Q: What does DFT-r2SCAN give for GaAlPSb in P3m1?
A: The theoretical direct gap Eg,dir is 0.665 eV.

Q: What does DFT-HSE06 give for a 2D slab of GeSe (germanium selenide) (-0.5% biaxial strain in its plane)?
A: The theoretical direct gap Eg,dir is 3.324 eV.